First-principles data

## 4H-SiC, point defect Gd_Si, polytype 4H, cubic (k) Si lattice site, charge state q = -1
DFT (r2SCAN) results
distance from Gd to C (the 3 nearest C): 2.23 Å
stretching force constant between Gd and C (the 3 nearest C): 12.5 eV/Å²
distance from Gd to C (the 4th nearest C): 2.26 Å
stretching force constant between Gd and C (the 4th nearest C): 11.2 eV/Å²